DFT results

Calculations on Pt_Co in hcp Co (6.25% Pt-doped) with PBE yield a DOS within ~0.4 eV of EF of 0.936 states/eV per atom, a near-EF spin polarization of -50.04 %, a total magnetic moment per cell of 24.43 μ_B and a largest local magnetic moment (spin contribution) of 1.698 μ_B.

With GFN1-xTB (tight binding), we obtain for C2Si9Sn [No. 8] a DOS within ~0.4 eV of EF of 0.322 states/eV per atom.

With PBE, we obtain for a neutral C vacancy (4-fold site) in Ga4C [R-3m] (30-atom cell) a DOS within ~0.4 eV of EF of 0.268 states/eV per atom.

With PBEsol, we obtain for neutral Bi_i in CuAu-type BiNa (32-atom host supercell) a DOS within ~0.4 eV of EF of 0.386 states/eV per atom.

With PBEsol, we obtain for a neutral Ta-on-Si antisite (site 3 of 8) in HfTiTa2Si8 [Pm] (24-atom cell) a DOS within ~0.4 eV of EF of 0.434 states/eV per atom.

With optB88-vdW, we obtain for neutral V_Nb in NbSi4W [No. 65] (36-atom host supercell) a DOS within ~0.4 eV of EF of 0.297 states/eV per atom.

With PBEsol, we obtain for Nb substituting for W in tetragonal WSi2 [I4/mmm] (1 in 9) a DOS within ~0.4 eV of EF of 0.172 states/eV per atom.

With r²SCAN, we obtain for B_C in cubic CTi2 (25% B-doped) a DOS within ~0.4 eV of EF of 0.566 states/eV per atom.